Simulation summary

At the optPBE-vdW level, Au2AgPt3Ca3Sr3 in #5 shows a formation energy of -0.84 eV per atom.
According to SevenNet-0 (machine-learned potential), Zn2Pd3CdMg2 in #71 (remark: without LO-TO splitting) has a highest zone-center phonon frequency of 228 cm⁻¹.
At the HISS level, ZnMnSi in #129 (remark: not the ground state; doubtful; without LO-TO splitting) shows a highest zone-center phonon frequency of 360 cm⁻¹.
At the SCAN0 level, CsCaP in P4/nmm (-0.5% biaxial strain in the (001) plane) shows a computed band gap of 3.21 eV.
According to PBEsol, AgGaGe5 in P4/mmm has a bulk modulus of 75 GPa.
At the r2SCAN level, AlCsSe3 in #9 shows a formation energy of -1.10 eV per atom.
According to SevenNet-l3i5 (machine-learned potential), InAg4Y in #216 has a bulk modulus of 76 GPa.
At the PBEsol level, Sc2SiS in R-3m shows a volume of 18.4 Å³ per atom.
According to PBEsol, Ba2AuAs in R-3m has an elastic constant C33 of 27.20 GPa, an elastic constant C44 of 22.57 GPa, a Poisson's ratio (Hill average) of 0.291, a longitudinal speed of sound in a polycrystal of 2.708 km/s, a transverse speed of sound in a polycrystal of 1.471 km/s and an elastic Debye temperature of 147.9 K.
At the optB88-vdW level, CaSr7P4 in #160 shows a computed band gap of 0.00 eV.
At the r2SCAN level, Mg2Cd2Se2TeS in P1 shows a mean distance from S to its 4 nearest neighbours of 2.527 Å.
According to r2SCAN+D3(BJ), Mg2VI6 in P-31m has a largest spin moment on one atom of 2.781 μB.
At the r2SCAN level, Na2SiTeO6 in #146 shows a computed smallest direct gap of 4.268 eV.
At the r2SCAN+rVV10 level, Sn4Se3S3 in P2/m shows a density of states within about 0.4 eV of the Fermi level of 0.361 states/eV per atom, a highest zone-centre vibration of the computed cell of 267.5 cm⁻¹ and an energy of mixing from Sn2Se3 and Sn2S3 in the R-3m structure of 7.608 meV/atom.
According to HSE06, Ir3CoNb2 in #166 (remark: doubtful: the cell isn't fully relaxed; without LO-TO splitting) has a highest zone-center phonon frequency of 354 cm⁻¹.
According to LDA, SnPbAs2 in #122 has a density of states within about 0.2 eV of the Fermi level of 0.170 states/eV per atom, an elastic constant C11 of 102.5 GPa, an elastic constant C12 of 58.22 GPa, an elastic constant C13 of 34.24 GPa, an elastic constant C33 of 22.93 GPa and an elastic constant C44 of 12.42 GPa.